Calculated properties

compound & space group & case & functional & result \\
\hline
cristobalite-type boron arsenate(112) surface & - & - & r2SCAN & surface energy γ 0.8 J m-2 \\
Ag16GaAl15Se8S24 & P1 & - & r2SCANh & magnetic moment per atom 0.0 μ_B/atom \\
CoRu3Ga & No. 8 & - & r2SCAN & ρ_calc 10.90 g cm⁻³; formation energy with respect to competing phases 191 meV per atom; cohesive energy E_c 5.23 eV/atom; density of states at the Fermi energy 0.78 per eV per atom \\
BaPdIn6 & No. 123 & - & r2SCAN & cell volume per atom 27 Å^3/atom \\
spinel cobalt orthogermanate(110) surface & - & - & r2SCAN & surface energy γ 1.3 J m-2 \\
Na2Zn2Si2O7 & Ama2 & (100) surface & band alignment in G0W0 (on r2SCAN's bands) & G₀W₀ ionisation potential (IP) 7.92 eV; depth of the G0W0 conduction band minimum below the vacuum level at the most stable surface 1.23 eV \\
Mg8TiSn7As16 & I-4 & - & HSEsol & magnetic moment per atom 0.0 μ_B/atom \\
ZnTe & P6422 & - & DD-r2SCANH with spin-orbit coupling & lowest direct band-to-band transition energy minus band gap in DD-r2SCANH 0.03 eV \\